Computed values

formula & space group & theory & volume [Å³ per atom] \\
\hline
TiV$_{3}$Mn$_{4}$ & Pmmm, #47 & r2SCAN & 13 \\
Sc$_{3}$In$_{2}$Al & P4/mmm, #123 & r2SCAN & 21 \\
V$_{5}$AlC$_{2}$ & Immm, #71 & r2SCAN & 11 \\
Pt$_{5}$Cu$_{6}$Au & Cmmm, #65 & r2SCAN & 14 \\
Ti$_{2}$Mn$_{2}$Co$_{2}$GeSi & P$\bar{4}$m2, #115 & r2SCAN & 12 \\
CaHfRh & P4/nmm, #129 & r2SCAN & 24 \\
CaPt$_{5}$P & P4/mmm, #123 & r2SCAN & 16 \\
Na2CaCeF8 & I-4m2 & r2SCAN & 13 \\
CrRh$_{3}$ & P6$_{3}$/mmc, #194 & r2SCAN & 14 \\
Y$_{2}$MnIr$_{3}$ & P6$_{3}$/mmc, #194 & r2SCAN & 18 \\
Ca$_{2}$RuIr$_{3}$Si$_{4}$ & P$\bar{4}$m2, #115 & r2SCAN & 17 \\
Ge$_{2}$IF$_{3}$ & C222$_{1}$, #20 & r2SCAN+rVV10 & 20 \\
K2CrZr2S6 & C2/m & r2SCAN & 24 \\
VSe4Br & C2/c & r2SCAN+rVV10 & 24 \\
Na$_{10}$Mn$_{2}$O$_{9}$ & P$\bar{1}$, #2 & r2SCAN+U & 14 \\
AgGa6Sn & P-1 & r2SCAN & 20 \\
Ca3Au4Ga4 & Immm & r2SCAN & 22 \\
Rb$_{2}$(HF)(BF$_{4}$)F & Cm, #8 & r2SCAN & 15 \\
RbPu$_{2}$Cl$_{5}$ & I4/mcm, #140 & r2SCAN+rVV10 & 26 \\
Ti$_{4}$MnFe & P4/mmm, #123 & r2SCAN & 15 \\
Ag$_{3}$SeF & P2$_{1}$/c, #14 & r2SCAN & 19 \\
AgMn(PO$_{4}$)$_{2}$ & P$\bar{1}$, #2 & r2SCAN+U & 13 \\
La5Ru & C2/m & r2SCAN & 33 \\
LaRhP$_{2}$ & R$\bar{3}$m, #166 & r2SCAN & 19 \\